Calculations on a defect pair of substitutional Li on the Ga site and an O vacancy in beta-gallium oxide (charge -2, on the O site with 3 Ga at 1.84 to 1.94 Å and the Ga site with 6 O at 1.94 to 2.07 Å, atom: Li with 5 O at 1.95 to 2.22 Å, part of the defect) with HSE06 ΔSCF on r2SCAN geometries (remark: such values missed their lab check, which had only other elements) yield a Li 1s BE shift referenced to the lithium-on-gallium defect with charge -2 of 0.32 eV.
With r2SCAN on rescaled PBEsol geometries, we obtain for a free-standing 1.19 nm thick (0001) film of Co (space group P63/mmc) (6 atomic layers, with 9.6 H atoms/nm² adsorbed in an ordered layer on the top face, 300 K, current along [1-100]) (remark: not checked against measurements) a ballistic-limit G/W (chemical potential shift Δμ = -0.2 eV) of 13.3 G₀/nm, a ballistic-limit G/W (chemical potential shift Δμ = -0.1 eV) of 13.5 G₀/nm, a ballistic-limit G/W (chemical potential shift Δμ = +0.1 eV) of 15.7 G₀/nm and a ballistic-limit G/W (chemical potential shift Δμ = +0.2 eV) of 16.2 G₀/nm.
Calculations on the transition state for the gas-phase ligand-exchange reaction ZrHCl₃ + SiH₄ → ZrH₂Cl₂ + SiH₃Cl (on the singlet surface) with ωB97X-D3(BJ) yield a length of the breaking Zr–Cl bond of 2.57 angstrom, a Zr–Cl Mayer BO (bond being broken) of 0.52, a length of the breaking Si–H bond of 1.66 angstrom, a Si–H Mayer BO (bond being broken) of 0.50, a d(Zr–H) of the forming bond of 1.95 angstrom and a Mayer bond index for the forming Zr-H bond of 0.42.
With r2SCAN+rVV10//rev-vdW-DF2, we obtain for the dissociation of adsorbed SiHCl₃ into adsorbed SiCl₃ and H on the O-covered, Si-terminated Mo₃Si(110) surface (16.3 O nm⁻²) (1.35 nm² surface supercell) (remark: the same calculation in rev-vdW-DF2 missed its lab check on clean surfaces' barriers; the surface itself rearranges; counts from the reactant's rearranged layer; the top may be too high, as its layer is in a higher form than the reactant's; the search may have missed a lower arrangement of the layer; may include a further rebuilding of the surface; only an estimate, as no saddle converged) a transition-state energy referenced to the vapour-phase reactant of 0.71 eV.
Calculations on an interstitial H atom in zincblende gallium antimonide (space group F-43m) (-1 charge state, 1 × 10²⁰ defects per cm³, excluding phonon scattering by free carriers) with r2SCAN + T-matrix and Boltzmann transport (remark: this method missed its lab check on dopants that give free carriers; the defect's scattering is probably a little low) yield a mean defect scattering rate of 0.5 THz phonons of 0.098 ns⁻¹, a mean defect scattering rate of 1 THz phonons of 2.9 ns⁻¹, a mean defect scattering rate of 1.5 THz phonons of 48 ns⁻¹, a mean defect scattering rate of 2 THz phonons of 51 ns⁻¹ and a mean defect scattering rate of 3 THz phonons of 37 ns⁻¹.
With HSE06//r2SCAN+rVV10, we obtain for the removal of one surface atom as H2O(g) on bare ZrO₂(001) (monoclinic, rearranged, 11.2 HCl adsorbed per nm²) (surface unit cell of 1.07 nm²) (remark: not checked against measurements; a rebuilt layer, which a real surface needn't reach; an upper bound) a removal energy at the easiest site found, with any ligands taken from the surface of 0.74 eV.
Calculations on a Ge dangling bond (backed by two Si and one Ge) with added NH2 near the interface of SiO2 on relaxed Si0.5Ge0.5(001) (z = 0.9 Å into Si₀.₅Ge₀.₅, with z = 0 at interface 1) with HSE06 (remark: one site in one model; the site was built around H, so may be tight; a lower structure may be missing; the passivant also bonds to other atoms; its rebonding leaves an atom further out short of a bond; not checked against measurements) yield a dissociation energy into the defect plus a free NH₂ radical (positive if bound), charge +1 conserved of 3.41 eV.
With BEEF-vdW on rev-vdW-DF2 geometries, we obtain for an ordered monolayer of the silanetriol C10H7F17O3Si (O-H* + R-Si(OH)3 → O-Si(OH)2R* + H2O, R = 1H,1H,2H,2H-perfluorodecyl) on hexagonal 4H-SiC(0001) with one OH per top-layer Si (remark: not checked against measurements; on the hexagonally stacked one of this polytype's two terraces; the silanes aren't cross-linked; a small difference, which magnifies errors; at one density or more, the reference surface relaxed to a lower form) a grafting energy per additional molecule between grafting densities of 2.44 and 3.05 nm⁻² (negative = favourable) of -0.8 eV and a grafting energy per additional molecule between grafting densities of 3.05 and 3.49 nm⁻² (negative = favourable) of 0.2 eV.
Calculations on an O atom (bonded to 1 In and 2 Ga; 3.05 Å from the defect) at an O vacancy (charge +2; the missing O was bonded to 1 In, 1 Ga and 1 Zn; nearest metals Zn at 2.2 Å, In at 2.4 Å, Ga at 2.7 Å, Ga at 3.2 Å and Ga at 3.8 Å) in amorphous phase of In-Ga-Zn-O with 1:4:1 cation stoichiometry with HSE06 on r2SCAN geometries (remark: such values missed their lab check; a learned potential made the glass) yield a nuclear quadrupole coupling constant C_Q of ¹⁷O of 5.22 MHz.
With harmonic transition-state theory on RPBE//rev-vdW-DF2, we obtain for *SiH₄ → *SiH₃ + *H on Ru(0001) predosed with chlorine to 6.9 atoms nm⁻² (1.02 nm² surface supercell) (remark: it may split as it lands) a 200 °C forward rate constant, log10(k/s⁻¹) of 9.9, a 300 °C forward rate constant, log10(k/s⁻¹) of 10.5 and a 400 °C forward rate constant, log10(k/s⁻¹) of 10.9.
Calculations on the band of the umbrella of CH3 bonded to C (2 modes per cell) at the reacting site before the step ZnEt* → Zn* + Et* (earlier: ZnEt2 dissociates at its bond to Et) on pristine Ir(111) slab (1.0 nm² supercell) with r2SCAN+rVV10 (remark: not checked against measurements; noisy force constants) yield a surface-normal component of the infrared intensity per cell of 2.7 km/mol.
Calculations on the band of the O-H stretch of weakly hydrogen-bonded OH bonded to Si (the lower in wavenumber of 2 such; 3 modes per cell) at the reacting site before the step O-SiMe3* + WF6 → O-WF5* + SiMe3F (earlier: SiMe3(NMe2) binds at O-H and loses NMe2 as HNMe2) on α-cristobalite SiO2(101) with 4.9 single silanols per nm² (1.6 nm² cell) with r2SCAN+rVV10 yield an average length of the stretching bonds of 0.968 angstrom, a Cartesian interatomic force constant along the bond of 47.0 eV/Å² and a hydrogen-bonded H···O separation of 2.31 angstrom.
Calculations on the band of the Al-O stretch of OH bonded to two Al (one mode per cell) at the reacting site after the step O-H* + SiCl4 → O-SiCl3* + HCl on hydroxylated alpha-Al₂O₃ (0001) carrying 15.3 × 10¹⁴ bridging OH/cm² (1.4 nm² supercell) with r2SCAN+rVV10 (remark: the product may have lower forms) yield an average length of the stretching bonds of 1.806 angstrom and a Cartesian interatomic force constant along the bond of 11.5 eV/Å².
With HSE06, we obtain for an As dangling bond (backed by two Ga and one Al) with S in place of the As near the interface of Al2O3 on As-terminated GaAs(001) (within GaAs at 1.0 Å from interface 2, formed by Al₂O₃ and the lower GaAs(001) surface terminated by arsenic) (remark: one site in one model) a net spin moment, q = +1 of 1 μB, a d(S–Ga), shortest bond of the S atom, q = +1 of 2.277 angstrom, an IAO charge of the S atom, charge state +1 of -0.36 e and a highest Hirshfeld atomic spin density, on As, q = +1 of 0.73 μB.
With HSE06, we obtain for a V_O defect in the vicinity of the interface between a-Al₂O₃ and the (11-20) surface of ZnO (interface 2, 3.9 Å into ZnO, 4×Zn coordination) (remark: one site in one model; a metastable level; this method missed its lab check; includes rebonding) a vertical charge transition level above the ZnO VBM (charge +2 → +1) of 2.78 eV, a Franck-Condon relaxation energy in charge state +1 after the vertical transition from +2 of 0.85 eV, a vertical charge transition level above the ZnO VBM (charge +1 → +2) of 0.59 eV, a Franck-Condon relaxation energy in charge state +2 after the vertical transition from +1 of 1.34 eV and a mass-weighted distortion ΔQ (+2/+1) of 6.7 amu^½ Å.
With HISS, we obtain for self-trapped holes (a peroxide at charge +2) in amorphous InGaZnO4 (cooled at 270 K/ps) (localized within a few Å of a VBM O site, initially with d(O–Zn) = 1.94, 1.99, 2.00 Å and d(O–In) = 2.22 Å) (remark: a learned potential made the glass; not checked against measurements, and a related check on crystals missed; a single hole may be bound too weakly; one site in one model; includes a lasting rearrangement of the glass) an effective correlation energy U_eff of -0.55 eV.
Calculations on a Zn atom (neighbours O at 1.85, 1.85 and 1.95 Å; nearest metal Zn at 2.96 Å; 2.29 Å from the defect) at an O vacancy (charge +2; the missing O was bonded to 2 Ga and 1 Zn; nearest metals Ga at 2.3 Å, Zn at 2.3 Å, Ga at 2.4 Å, Ga at 3.1 Å and Ga at 3.4 Å) in amorphous Ga-Zn oxide (Ga:Zn = 2:1) with r²SCAN (remark: not checked against measurements; a learned potential made the glass; without the cell's charged background, about 0.2 eV higher per unit of positive charge; with the core hole its sign may differ) yield a Zn 1s BE shift (initial state only) vs. mean Zn BE of the defect-free film of 0.34 eV and an initial-state ΔBE(Zn 1s) vs. the same atom without the defect of 0.93 eV.
With HSE06 on r2SCAN geometries, we obtain for GaSb (space group F-43m) doped with Zn to 1.1×10²¹ cm⁻³ (6.25% substitution of Ga) (neutral dopant repeated periodically, cell clamped at the dopant-free r2SCAN+rVV10 lattice, SO coupling ignored) (remark: this method missed its lab check) a computed doping-induced band gap change between the host-like band edges of -0.005 eV.
Calculations on zinc selenide (ZnSe) (space group F-43m) (under uniaxial tension along [110], all other stress components relaxed) with r²SCAN yield a strain energy at 15% tensile strain of 97.7 meV/atom, a strain energy at 17.5% tensile strain of 125.4 meV/atom, a strain energy at 20% tensile strain of 154.0 meV/atom, a strain energy at 22.5% tensile strain of 183.2 meV/atom, a strain energy at 25% tensile strain of 212.2 meV/atom and a strain energy at 27.5% tensile strain of 240.8 meV/atom.
With r²SCAN, we obtain for Nb migration by the interstitial mechanism in Ti5Si3 (space group P63/mcm) a magnetic moment of Nb at the transition state of 0 μB, a relaxation volume at the saddle point of 18.8 Å3, a d_min(Nb-Ti) at the TS of 2.33 angstrom and a d_min(Nb-Si) at the TS of 2.92 angstrom.
With r2SCAN on PBEsol geometries, we obtain for Mo₅₄Si₃₆N₁₀ (amorphous) (liquid-quenched) (remark: a learned potential made the glass) an estimated proportion of the projected density of states (PDOS) at EF due to Mo of 94 %, an estimated proportion of the projected density of states (PDOS) at EF due to Si of 4 % and an estimated proportion of the projected density of states (PDOS) at EF due to N of 2 %.
With RPBE//rev-vdW-DF2, we obtain for HCl adsorbed on Al/Co-terminated CoAl(110) precovered with 7.7 Cl per nm² (0.91 nm² cell) (remark: the same calculation in rev-vdW-DF2 missed its lab check on clean surfaces) a binding energy to the surface (negative if bound) of 0.11 eV and a change in E_ads with respect to the pristine surface (positive = less strongly bound) of 0.12 eV.
Calculations on an isolated Hf adatom on TiN(111) with O adsorbed at full coverage on the would-be N sites of the next layer with rev-vdW-DF2 (remark: the same calculation in r2SCAN+rVV10 missed its lab check on barriers; an idealized termination) yield an activation energy for adatom hopping along the easiest direction of 1.163 eV.
With r²SCAN, we obtain for Ag on Zn's site next to Al on Zn's site in wurtzite ZnO (space group P63mc) (charge +1, C1 symmetry, atom: the defect's Al, with 4 O as neighbours) an ωE (stiffest axis, all other atoms clamped) of 531 1/cm, a middle principal Einstein frequency of the atom with the rest of the lattice held fixed of 499 1/cm and a lowest vibrational wavenumber from the single-atom partial Hessian (all other atoms frozen) of 487 1/cm.